EAM (force field) predicts that the (001) surface of fcc silver (8.2 Å film) has a specific surface energy of 0.70 J/m^2. Measurements on Ag (Fm-3m) find a mean surface energy of 1.14 J/m².

HSE06@PBE gives the (100) surface of monoclinic Br2 Cl3 Na5 [C2/m] (9.1 Å film) an E_vac − E_VBM of 7.30 eV.

PBEsol gives the (110) surface of fcc copper (3.8 Å film) (remark: doubtful) an electronic density of states near the Fermi level (within about 0.2 eV) of 0.317 states/eV per atom.

r2SCAN predicts that a (11-20) film of CoPt (about 8 Å thick ({110} on the underlying cubic axes), with Fe for the outermost Co) has an electronic density of states near the Fermi level (within about 0.2 eV) of 0.804 states/eV per atom, a spin polarization near the Fermi level of -63.97 % and a highest spin moment of any atom of 3.318 μB.

r2SCAN gives a (001) film of ScAg2 (about 14 Å thick, with Au for the outermost Ag) a work function φ of 4.83 eV.

PBE gives the (001) surface of monoclinic Co1 Ge1 Ir1 Si1 [P2₁] (14.3 Å film) a work function φ of 4.84 eV.

PBE gives neutral V_Ge (site 1 of 2) in monoclinic Ge3 N8 Si1 Sn2 [C2] (28-atom cell) (remark: doubtful) a highest spin moment of any atom of 0.509 μB.

PET-OMat-S (machine-learned potential) predicts that Ti2HgSn [Pmmm] has a bulk modulus of 101 GPa.

PBEsol gives the (111) surface of L12 Pt₃Al (4.5 Å film) an electronic density of states near the Fermi level (within about 0.2 eV) of 0.951 states/eV per atom.

PBE predicts that tetragonal Cu2 Ti1 Zr1 [P4/mmm] has a lattice parameter a of 3.132 angstrom, a lattice constant c of 6.506 angstrom, a ρ of 6.925 g/cm3, an avg. NN distance r_NN of 2.688 angstrom and a shortest interatomic distance of 2.622 angstrom.

MACE-MPA-0 (machine-learned potential) gives the (010) surface of orthorhombic Nb1 P2 Ta1 [Pmm2] (5.0 Å film) a specific surface energy of 2.42 J/m^2.

PBEsol predicts that N_C in 3C-silicon carbide [F4̄3m] (12.5% N) has a calculated largest gap near E_F of 0.723 eV and a calculated HOMO-LUMO energy gap ΔE_HL of 0.000 eV. Experimentally, undoped SiC (beta, F-43m) has a band gap of 2.4 eV.

r2SCAN+rVV10 gives the (112̄0) surface of hexagonal Pb1 S2 Ta1 [P6₃/mmc] (6.6 Å film) (remark: doubtful: it includes the strain energy of another functional's geometry) a specific surface energy of 1.29 J/m^2.

PBEsol gives the (112̄0) surface of rhombohedral Al1 In1 O3 [R3c] (7.7 Å film) a calculated direct band gap of 1.770 eV.

PBEsol gives neutral V_Sn in cubic Pb1 Sn1 Ta6 [Pm3̄] (32-atom cell, from the pure elements) a formation enthalpy of 4.74 eV.

r2SCAN gives a neutral B vacancy (7-fold site) in alpha-B [R-3m] (48-atom cell, from the pure elements) a formation enthalpy of 3.27 eV.